Calculated properties

compound; space group; case; method; remark; result
Ga3AlO6; P-1; W on Ga's site; the study of a defect in HSE06 (with r²SCAN's lattice and size correction); -; "defect's donor level by HSE06, below the conduction-band bottom 0.83 eV; defect's deepest level by HSE06, from the nearer band edge 1.98 eV"
zinc beryllium selenide ZnBe₂Se₃; No. 9; Ga replacing Zn (Ga_Zn); the study of a defect in HSE06 (with r²SCAN's lattice and size correction); -; "defect's donor level by HSE06, below the conduction-band bottom 0.74 eV; defect's acceptor level by HSE06, above the valence-band top 2.78 eV; defect's deepest level by HSE06, from the nearer band edge 0.74 eV"
calcium oxide CaO; -; Ga replacing Ca (Ga_Ca); the study of a defect in HSE06 (with r²SCAN's lattice and size correction); -; "defect's donor level by HSE06, below the conduction-band bottom 1.48 eV; defect's acceptor level by HSE06, above the valence-band top 3.83 eV; defect's deepest level by HSE06, from the nearer band edge 1.48 eV"
LaMo₂SbO₉; No. 15; Sr replacing La (Sr_La); the study of a defect in HSE06 (with r²SCAN's lattice and size correction); -; "defect's donor level by HSE06, below the conduction-band bottom 3.36 eV; defect's acceptor level by HSE06, above the valence-band top 1.05 eV; defect's deepest level by HSE06, from the nearer band edge 1.05 eV"
calcium aluminum oxide Ca₁₁Al₁₄O₃₂; No. 5; Sn replacing Al (Sn_Al); the study of a defect in HSE06 (with r²SCAN's lattice and size correction); -; "defect's donor level by HSE06, below the conduction-band bottom 1.37 eV; defect's acceptor level by HSE06, above the valence-band top 3.57 eV; defect's deepest level by HSE06, from the nearer band edge 1.37 eV"
scheelite SrWO4; I41/a; Y on Sr's site; the study of a defect in HSE06 (with r²SCAN's lattice and size correction); -; "defect's donor level by HSE06, below the conduction-band bottom 0.99 eV; defect's deepest level by HSE06, from the nearer band edge 0.99 eV"
gallium arsenide GaAs; -; S replacing As (S_As); a hydrogen-like model (on r²SCAN's band mass); a hydrogen-like estimate; "defect's donor level by HSE06, below the conduction-band bottom 0.01 eV; defect's deepest level by HSE06, from the nearer band edge 0.01 eV"
Mg3ZnO4; Pm-3m; Mn on Zn's site; the study of a defect in HSE06 (with r²SCAN's lattice and size correction); -; "defect's donor level by HSE06, below the conduction-band bottom 2.28 eV; defect's deepest level by HSE06, from the nearer band edge 1.93 eV"
cadmium gallium tin arsenide CdGa₂SnAs₄; No. 121; S replacing As (S_As); a hydrogen-like model (on r²SCAN+rVV10's band mass); a hydrogen-like estimate; "defect's donor level by HSE06, below the conduction-band bottom 0.00 eV; defect's deepest level by HSE06, from the nearer band edge 0.00 eV"
rhombohedral SmOF; -; Br replacing O (Br_O); the study of a defect in HSE06 (with r²SCAN's lattice and size correction); 4f levels left out; "defect's donor level by HSE06, below the conduction-band bottom 0.95 eV; defect's acceptor level by HSE06, above the valence-band top 5.51 eV; defect's deepest level by HSE06, from the nearer band edge 0.95 eV"
ilmenite-type LiNbO₃; -; Li on the Nb site (Li_Nb); the study of a defect in HSE06 (with r²SCAN's lattice and size correction); -; "defect's donor level by HSE06, below the conduction-band bottom 3.59 eV; defect's acceptor level by HSE06, above the valence-band top 2.13 eV; defect's deepest level by HSE06, from the nearer band edge 2.13 eV"
HgGaSbTe; No. 160; interstitial Cl atom (Clᵢ); a hydrogen-like model (on r²SCAN+rVV10's band mass); a hydrogen-like estimate; "defect's donor level by HSE06, below the conduction-band bottom 0.00 eV; defect's deepest level by HSE06, from the nearer band edge 0.00 eV"
Cd2OTe; I-42d; interstitial H; a hydrogen-like model (on r²SCAN's band mass); a hydrogen-like estimate; "defect's donor level by HSE06, below the conduction-band bottom 0.01 eV; defect's deepest level by HSE06, from the nearer band edge 0.01 eV"
C₂N₂; No. 61; S replacing N (S_N); the study of a defect in HSE06 (with r²SCAN+rVV10's lattice and size correction); -; "defect's donor level by HSE06, below the conduction-band bottom 3.06 eV; defect's acceptor level by HSE06, above the valence-band top 5.74 eV; defect's deepest level by HSE06, from the nearer band edge 3.02 eV"
Zn₂SnSiAs₄; No. 82; As on the Sn site (As_Sn); the study of a defect in HSE06 (with r²SCAN's lattice and size correction); -; "defect's donor level by HSE06, below the conduction-band bottom 0.53 eV; defect's acceptor level by HSE06, above the valence-band top 1.24 eV; defect's deepest level by HSE06, from the nearer band edge 0.53 eV"
CuAu-ordered InGaSb2; P-4m2; interstitial N; a hydrogen-like model (on r²SCAN+rVV10's band mass); a hydrogen-like estimate; "defect's donor level by HSE06, below the conduction-band bottom 0.00 eV; defect's deepest level by HSE06, from the nearer band edge 0.00 eV"
Sn2O3; R-3; Ta on Sn's site; the study of a defect in HSE06 (with r²SCAN+rVV10's lattice and size correction); -; "defect's donor level by HSE06, below the conduction-band bottom 0.73 eV; defect's acceptor level by HSE06, above the valence-band top 2.52 eV; defect's deepest level by HSE06, from the nearer band edge 0.73 eV"
Sb4Te3Se3; Cm; Zr on Sb's site; a hydrogen-like model (on r²SCAN+rVV10's band mass); a hydrogen-like estimate; "defect's donor level by HSE06, below the conduction-band bottom 0.00 eV; defect's deepest level by HSE06, from the nearer band edge 0.00 eV"
BiInS3; P21/m; V on In's site; the study of a defect in HSE06 (with r²SCAN+rVV10's lattice and size correction); -; "defect's donor level by HSE06, below the conduction-band bottom 1.85 eV; defect's acceptor level by HSE06, above the valence-band top 1.23 eV; defect's deepest level by HSE06, from the nearer band edge 0.77 eV"
bismuth scandium sulfide BiSc₃S₆; No. 11; Mo replacing Sc (Mo_Sc); the study of a defect in HSE06 (with r²SCAN's lattice and size correction); -; "defect's donor level by HSE06, below the conduction-band bottom 1.64 eV; defect's deepest level by HSE06, from the nearer band edge 0.77 eV"
rhombohedral C60 polymer (C); -; Fe substitutional (Fe_C); the study of a defect in HSE06 (with r²SCAN+rVV10's lattice and size correction); -; "defect's donor level by HSE06, below the conduction-band bottom 0.45 eV; defect's deepest level by HSE06, from the nearer band edge 0.45 eV"
SrHfGeO5; C2/c; Se on Ge's site; the study of a defect in HSE06 (with r²SCAN's lattice and size correction); -; "defect's donor level by HSE06, below the conduction-band bottom 2.85 eV; defect's deepest level by HSE06, from the nearer band edge 2.66 eV"
ordered GeSe₀.₂₅S₀.₇₅; No. 2; Ir replacing Ge (Ir_Ge); the study of a defect in HSE06 (with r²SCAN+rVV10's lattice and size correction); -; "defect's donor level by HSE06, below the conduction-band bottom 0.91 eV; defect's acceptor level by HSE06, above the valence-band top 0.77 eV; defect's deepest level by HSE06, from the nearer band edge 0.77 eV"
zinc-blende InAs; F-43m; Se on As's site; a hydrogen-like model (on r²SCAN+rVV10's band mass); a hydrogen-like estimate; "defect's donor level by HSE06, below the conduction-band bottom 0.00 eV; defect's deepest level by HSE06, from the nearer band edge 0.00 eV"